Simulation summary

HfAuGa (space group P-6m2), structure optimized with r2SCAN
functional: DFT-r2SCAN
ρ₀λ product along a (constant mean free path approximation): 39.3 ×10⁻¹⁶ Ω m²
(ρ₀λ)_c, constant mean free path: 35.8 ×10⁻¹⁶ Ω m²
resistivity scaling figure of merit ρλ (constant-λ approximation, from orientation-averaged σ): 38.1 ×10⁻¹⁶ Ω m²

the gas-phase ion-pair formation e⁻ + SiH(NH2)3 → SiH(NH2)2⁺ + NH2⁻ + e⁻
functional: PBE0-D3(BJ)//ωB97X-D3(BJ)
remark: not checked against measurements
E$_{th}$ (thermochemical, 0 K): 9.92 eV

substrate-free Hf$_{0.5}$Zr$_{0.5}$O$_{2}$ film with a thickness of 6 cation layers, cut parallel to the (001) plane of the polar Pca21 crystal, polar axis ∥ c, alternating Hf/Zr planes, 4 H$_{2}$O added per face per 26 Å², +/− faces from as-cut P
functional: r2SCAN+rVV10
remark: not checked against measurements; the film left that phase as it relaxed, and what it became depends on the search
avg. O bond length (O CN = 3, negative polar face): 2.08 angstrom
mean atoms-in-molecules (AIM) charge per O atom bonded to 3 cations at the negative (P−) polar face: -1.30 e
average bond length of OH coordinated to 2 cations on the negatively polarized surface: 2.19 angstrom
average net Bader charge of 2-fold cation-coordinated OH at the negative polar surface: -0.69 e
mean Bader charge of H2O bound to no cations (at the polarization's negative face): -0.01 e

MoSi$_{2}$ (space group I4/mmm), Si-site F at a (110) planar stacking fault (SF), displacement vector 1/4[1-11]
functional: RPBE on r2SCAN geometries
remark: not checked against measurements; a lower structure may be missing
segregation energy at the site closest to the fault plane (negative = bound): 0.065 eV
segregation energy at the lowest-energy site near the fault (negative = bound): -0.023 eV